Calculated properties

AlAs3Ga2 (P3m1, trigonal), (0001) biaxial strain, ε = +0.8% by GFN1-xTB (tight binding) => lowest zone-center optical phonon frequency (negative if imaginary) 43.94 cm⁻¹
ε-FeSi (P213), at 16 GPa by DFT (PBE) => lowest zone-center optical phonon frequency (negative if imaginary) 223.5 cm⁻¹
BAlAsBi (P3m1), on the lattice of BAlAsSb by SevenNet-l3i5 (machine-learned potential) => lowest zone-center optical phonon frequency (negative if imaginary) 66.32 cm⁻¹
NTaTi (P31m, trigonal) by PET-OMAD-S (machine-learned potential) => lowest zone-center optical phonon frequency (negative if imaginary) 129.8 cm⁻¹
Ge3Si5 (P-43m, cubic), under an applied pressure of 2 GPa by DFT (PBEsol) => lowest zone-center optical phonon frequency (negative if imaginary) 85.04 cm⁻¹
Se2Zr, 2D sheet, uniaxially strained by +2.4% along a shortest lattice vector by MACE-MPA-0 (machine-learned potential) => lowest zone-center optical phonon frequency (negative if imaginary) 111.2 cm⁻¹
Ba2O6SnZr (Fm-3m, cubic) by SevenNet-l3i5 (machine-learned potential) => lowest zone-center optical phonon frequency (negative if imaginary) 60.30 cm⁻¹
CoS2Sb6 (P-62m, hexagonal) by PET-OMat-S (machine-learned potential) => lowest zone-center optical phonon frequency (negative if imaginary) -144.9 cm⁻¹